DFT results

HSE06 on r2SCAN geometries predicts that an O atom (bonded to 1 In, 2 Ga and 1 Zn; 2.72 Å from the defect) at an O vacancy (charge 0; the missing O was bonded to 2 Ga and 1 Zn; nearest metals Ga at 1.6 Å, Ga at 1.6 Å, Zn at 2.0 Å, Zn at 3.8 Å and In at 3.8 Å) in a-InGaZnO4 (remark: such values missed their lab check; a learned potential made the glass) has a nuclear quadrupole coupling constant C_Q of ¹⁷O of 4.05 MHz.
r2SCAN+rVV10 gives (cyclopentadienyl)trimethoxohafnium adsorbed on a full inhibitor layer of bis(dimethylamino)dimethylsilane (bound by SiMe2(NMe2)2 + H* → SiC4H12N* + C2H7N; 2.1 per nm²), less one molecule per cell, on a-SiO2 (4.1 OH/nm²) (supercell area of 1.45 nm²) (remark: one patch of a glass that a learned potential made; the reference layer relaxed to a lower form; the slab has a lower form) a minimum H(molecule)–O(surface) distance of 2.46 Å, a precursor Hf height above the top non-hydrogen atom of the undisturbed layer of -0.1 Å and a net Bader charge of the adsorbed molecule of 0.01 e.